Simulation summary

compound, space group, method, remark, formation enthalpy [eV/atom]
ZrNiCu4, "F-43m, cubic", HSE06, doubtful: it includes the strain energy of another functional's geometry, -0.11
NaCaScF6, "P3, trigonal", vdW-DF2, -, -4.08
Ti2CAs, "R-3m, rhombohedral", HSE06, doubtful: it includes the strain energy of another functional's geometry, -0.94
AgAlGeS4, "I-4, tetragonal", HSE06, -, -0.68
Y4Se3SCl4, "Fmm2, orthorhombic", LDA, doubtful: it includes the strain energy of another functional's geometry, -2.22
Li2BaSiS4, I-42m, r²SCAN+D4, -, -1.66
HfZrCN, "Pmma, orthorhombic", PBEsol, -, -1.33
Ag2Zn2AlInSe6, P1, PBEsol, -, -0.52
In4AlP2Sb3, "R3m, rhombohedral", r2SCAN, -, -0.27
CaAgSCl, "R-3m, rhombohedral", PET-OMat-S+D3(BJ) (machine-learned potential), -, -1.60
TaVGe, "P4/nmm, tetragonal", BEEF-vdW, -, -0.34
La2Ge2Te, "R-3m, rhombohedral", r²SCAN+SOC, -, -1.24
Pb3HgSe2Te2, "P3m1, trigonal", vdW-DF3-opt1, -, -0.20
W4Rh, "I4/m, tetragonal", MS0, -, 0.15
AuCu4In, F-43m, r²SCAN+SOC, -, -0.03
ordered Ga0.2In0.8N, "I-4m2, tetragonal", vdW-DF, -, -0.13
CdPSeO2, "C2/m, monoclinic", r²SCAN+D3(BJ), -, -1.33
AlGaTe3, Cmc21, rVV10, -, -0.31
CaGeP2O8, "C2/m, monoclinic", r2SCAN, -, -2.57
Ti2MoWGe4Si4, "C222, orthorhombic", PET-OMat-S (machine-learned potential), -, -0.32
GaAl4Sb5, I-4m2, r2SCAN, -, -0.24
Ag2ZnSnS2Te2, Fmm2, PET-OMAD-S (machine-learned potential), -, -0.23
Ta2V4N3, "C2/m, monoclinic", r2SCAN, -, -1.03
Zr4PtAg, "P4/mmm, tetragonal", MACE-MPA-0 (machine-learned potential), -, -0.41